First-principles data

Within DFT (LDA), a sheet of TiS₂ (space group #186) (1-layer slab) (remark: doubtful) is found to have a work function of 5.96 eV. Ge on the Sn site (Ge_Sn) (site 2 of 2) in Sn₃Sr₉O₂ (space group #164) (1-in-6 replacement) was studied in PBE0-1/3, where its calculated widest gap near the Fermi level equals 1.241 eV and its calculated gap between filled and empty levels equals 1.241 eV.